Simulation summary

When acetic acid adsorbed on θ-TaN(0001), with a full layer of NH in the places of the next N (molecular adsorption, coverage 1.12 nm⁻²) is calculated with rev-vdW-DF2 (remark: not checked against measurements; an idealized termination), the adsorption energy, negative when adsorption is favourable is -0.45 eV.
When t-phase Hf0.75Zr0.25O2 (space group P42/nmc) (stress-free, Hf24Zr8O64 SQS supercell, one configuration) is calculated with HSE06, the calculated Eg is 6.1 eV.
When an F atom (bonded to 2 Mo of the surface; F-surface Mo 2.08 to 2.20 Å) of reacted NF3 (split into N (on Mo) and 3 × F (on Mo)) on Mo(110) surface with a 1/2 ML (2×1) oxygen overlayer in threefold sites (areal coverage of 0.89 per square nanometer) is calculated with r2SCAN+rVV10 (remark: other products may be lower), the height along the surface normal, measured from the adsorbate-free slab's topmost heavy atom is 0.6 Å.
We ran r2SCAN on an O atom (neighbours Zn at 1.93 Å (which has 3 O), In at 2.03 Å (5 O), In at 2.06 Å (5 O); 2.8 Å from the defect) at interstitial H (charge -1; as H on metal; nearest metals Zn at 1.6 Å, Zn at 1.7 Å, Ga at 3.1 Å, In at 3.3 Å and In at 3.3 Å) in a-In–Ga–Zn–O with cation ratio In:Ga:Zn = 3:1:2 (remark: not checked against measurements; a learned potential made the glass; usually not the lowest form at this charge; without the cell's charged background, about 0.2 eV higher per unit of positive charge; with the core hole its sign may differ) and found that its initial-state O 1s binding energy relative to the average for oxygen in the defect-free film is -0.40 eV and its initial-state ΔBE(O 1s) vs. the same atom without the defect is -0.77 eV.
We ran G0W0 from r2SCAN + r2SCAN relaxation energies on the Mo_Si defect in zinc-blende silicon carbide (remark: less sure for a partly filled d or f shell; not converged with the cell's size; not checked against measurements) and found that its ε(+2/+1) − Ev is 0.86 eV.
We ran r2SCAN on r2SCAN+rVV10 geometries on a C atom (in C8H8O2Ru; bonded to H, 2 C and Ru; C-C 1.41 to 1.45 Å, C-Ru 2.19 Å; one of 2 alike) of the adsorbed product of the step Ru(chd)(CO)3 → Ru(chd)(CO)2* + CO (chd = 1,3-cyclohexadiene) on hydroxylated α-Al2O3(0001), with 15.3 bridging OH per nm² (coverage 0.73 per nm²) (remark: the product may have lower forms) and found that its ground-state partial charge on C from Bader analysis is -0.18 e, its net Bader charge of the core-ionized carbon atom, core-hole charge included is -1.23 e, its adsorbate Bader electron gain in the core-hole state (overstates charge transfer) is 0.12 and its range of initial-state C 1s core-level shifts among like atoms (max − min) is 0.06 eV.
We ran r2SCAN+rVV10 on a free-standing (011) film of 8 cation layers cut from polar orthorhombic (Pca21) ZrO2 (polar axis c, bare, faces named by its polarization as cut) (remark: not checked against measurements; the film left that phase as it relaxed, and what it became depends on the search) and found that its mean metal–ligand bond distance ⟨d⟩ in metal layer 7 numbered from the positive polar face is 2.144 Å and its mean metal–ligand bond distance ⟨d⟩ in metal layer 8 numbered from the positive polar face is 2.117 Å.
When one H2 molecule in densified glassy SiO2 (site of lowest insertion energy in one supercell, nearest atom of the unperturbed glass 2.99 Å from its center, tightest contact H–O 2.69 Å, thermal motion neglected) is calculated with r2SCAN+rVV10 (remark: the glass is a bond-switching model), the highest harmonic frequency of the guest (host atoms fixed) is 4350 cm^-1, the harmonic vibrational frequency of the guest's 2nd highest mode with the glass atoms frozen is 280 cm^-1, the 3rd highest guest harmonic frequency in the frozen-host approximation is 250 cm^-1, the 4th highest harmonic frequency from the guest-only partial Hessian is 140 cm^-1 and the 5th highest harmonic frequency from the guest-only partial Hessian is 120 cm^-1.
When an O atom (neighbours Zn at 1.92 Å (which has 4 O), Zn at 1.94 Å (4 O), In at 2.01 Å (4 O); 3.12 Å from the defect) at an O vacancy (charge +2; the missing O was bonded to 3 In; nearest metals In at 2.5 Å, In at 2.5 Å, In at 2.5 Å, In at 3.3 Å and Zn at 3.4 Å) in amorphous In-Ga-Zn oxide (In:Ga:Zn = 2:1:2) is calculated with LAK on r2SCAN geometries (remark: such values missed their lab check; a learned potential made the glass; includes a lasting rearrangement of the glass), the ¹⁷O quadrupole coupling C_Q (eQV_zz/h) is 5.64 MHz and the electric field gradient asymmetry parameter is 0.60.
We ran TASK on r2SCAN+rVV10 geometries on V-doped 2H-MoSe2 (P63/mmc) with 3.12% of Mo sites substituted (5.0×10²⁰ cm⁻³) (layered crystal in bulk form, neutral dopant superlattice, r2SCAN+rVV10 cell parameters of the undoped host, SOC excluded) (remark: not checked against measurements) and found that its Fermi level depth below the valence band maximum (undoped host, rigid-band approximation, same hole concentration) is 0.254 eV and its g(EF) of the undoped host in the rigid-band model at equal hole concentration is 3.1e+21 per eV per cm³.
When the gas-phase dissociation Et2S2 → CH3CH2SS + C2H5 (parent molecule: diethyl disulfide) is calculated with CCSD(T)//ωB97X-D3(BJ) (remark: not checked against measurements), the D_0 is 2.48 eV.
When gaseous Ru(allyl)Cl(CO)3 (name: (allyl)tricarbonylchlororuthenium) is calculated with binary-encounter-Bethe (BEB) theory on Hartree-Fock orbitals with an ωB97M-V threshold (remark: not checked against measurements; Hartree-Fock's electronic state may differ from DFT's), the ionization rate constant Kiz for Maxwellian electrons at Te = 2 eV is 4.8e-16 m³/s, the ionization rate constant Kiz for Maxwellian electrons at Te = 3 eV is 3.9e-15 m³/s, the ionization rate constant Kiz for Maxwellian electrons at Te = 5 eV is 2.5e-14 m³/s and the ionization rate constant Kiz for Maxwellian electrons at Te = 10 eV is 1.4e-13 m³/s.
We ran PBEsol on tetragonal (P42/nmc) HfO2 with Sm on 6.25% of the cation sites and compensating vacancies on 1.56% of the O sites (stress-free, one quasi-random Hf30Sm2O63 cell) (remark: not checked against measurements; the tetragonal cell is distorted, and is tetragonal only on average) and found that its average high-frequency dielectric constant ε∞ is 5.11.
We ran rev-vdW-DF2 on a 3-atom Rh cluster on Si(100)-(2×1), with one F on each dimer atom (lowest form found, including any reaction with the surface) (remark: the same calculation in r2SCAN+rVV10 missed its lab check; may include a change of the surface itself; an atom lies within the surface; it reacts with the surface, and a lower structure may well be missing) and found that its E/atom above the bulk metal is 0.48 eV and its mean adsorption energy per atom relative to free atoms (positive = exothermic) is 5.63 eV.
When a Si atom (bonded to 1 F at 1.58 Å and 3 O at 1.58 to 1.62 Å; bonded to the added F; 4.4 Å into the amorphous SiO2 from the interface) at an O vacancy with added F (charge 0; spin moment 1 μB; 3.8 Å into the amorphous SiO2 from the interface) in a stack of SiO2/Si0.75Ge0.25(001) strained to Si is calculated with PBEsol ΔSCF on HSE06 geometries (remark: atoms' shifts narrowly missed their lab check; one small model of the interface; the alloy is an ordered stand-in; the mean of any spin-split line; the frozen core made Si's shifts 12% too large in test molecules; includes this model's interface dipole), the Si 2p core-level shift (CLS) from the mean binding energy inside the Si0.75Ge0.25 in the absence of the defect is 4.05 eV.
When dissociative attachment of a free electron to an isolated IF molecule to form I⁻ and F is calculated with B2GP-PLYP-D3(BJ)//ωB97X-D3(BJ) (remark: not checked against measurements), the 0 K thermochemical limit for the reaction is -0.32 eV.
When AsH3 adsorbed on a-Si2N2O with NH2, OH and NH surface densities of 1.7, 3.4 and 3.4 nm⁻² (1.18 nm² supercell) is calculated with r2SCAN+rVV10 (remark: one patch of a glass that a learned potential made; the slab has a lower form), the adsorption-induced dipole moment per cell, positive if its positive end points away from the surface is -0.01 e Å, the vibrational zero-point term in the adsorption energy is 0.04 eV and the harmonic ΔS of adsorption at 250 °C and 1 bar is -124 J/(mol K).
When tricarbonyl(cycloheptatriene)molybdenum adsorbed on a full inhibitor layer of 3-hexyne (bound by hexyne → C6H9* + ½ H2; 3.4 per nm²) on bare W(110) surface (1.48 nm² supercell, gas pressure 10 Pa) is calculated with transition-state theory on r2SCAN+rVV10 (remark: not checked against measurements; with estimated vibrations), the log10(θ) at adsorption-desorption equilibrium for the intact molecule, 250 °C, reactions ignored is -8.9.
We ran RPBE//rev-vdW-DF2 on NH on the (111) surface of copper (remark: the same calculation in rev-vdW-DF2 missed its lab check) and found that its formation energy with NH3(g) and H2(g) as reference states is 1.18 eV.
We ran PBEsol ΔSCF on r2SCAN+rVV10 geometries on a C atom (in C8H10O2Ru; bonded to 3 H and C; one of 2 alike) of the adsorbed product of the step Ru(dmbd)(CO)3 → Ru(dmbd)(CO)2* + CO* (dmbd = 2,3-dimethylbutadiene) on pristine Rh(111) (areal coverage of 1.01 per square nanometer) (remark: not checked against measurements; the product may have lower forms; a charge-transfer final state, so the main line may lie higher) and found that its core-level C 1s binding-energy shift (relative to C bonded to 3 H and C in gaseous Ru(dmbd)(CO)3, after adding the adsorbate-free surface's work function) is -1.37 eV.
When wurtzite-phase AlN in which 12.5% of the cations are replaced by magnesium and 12.5% by zirconium, with the substituents filling entire cation columns along the polar axis (Al36Mg6Zr6N48 supercell, zero stress, monodomain) is calculated with LDA (remark: not checked against measurements), the C11 is 327 GPa, the C12 is 149 GPa, the C13 is 121 GPa, the C33 is 277 GPa and the C44 is 102 GPa.
We ran r2SCAN on r2SCAN+rVV10 geometries on the reaction Si-O + H2O → Si-OH + H-O of one molecule with one Si-O bond in SiOₓ glass (x = 1.5, simulated as Si44O66) (typical-bond average, N = 3) (remark: barely checked against measurements; the glass is a bond-switching model; probably about 0.2 eV too low, to judge by coupled cluster on molecules; at some sites the attacked bond doesn't fully break; at some sites a higher saddle may lie on the way) and found that its barrier height ΔE‡ relative to the infinitely separated molecule and glass is 1.55 eV and its ΔE‡ relative to the molecule's lowest minimum beside the bond is 1.73 eV.
When Hf0.5Zr0.5O2 + 6.25 at.% Ga (cation basis), orthorhombic Pbca, antipolar, with 1.56% of O sites empty to balance the dopant charge (epitaxial constraint: polar phase (001), biaxial strain +2%, orientation of lowest energy for this phase, 1 SQS, Hf15Zr15Ga2O63) is calculated with r2SCAN+rVV10, the unit-cell volume per cation site is 33.76 Å^3 and the half the trace of the in-plane stress tensor (tensile positive) is 7.3 GPa.
When the gas-phase ion-pair formation e⁻ + ZrCpF → ZrCp⁺ + F⁻ + e⁻ is calculated with B2GP-PLYP-D3(BJ)//ωB97X-D3(BJ) (remark: not checked against measurements), the 0 K thermochemical limit for the reaction is 9.01 eV.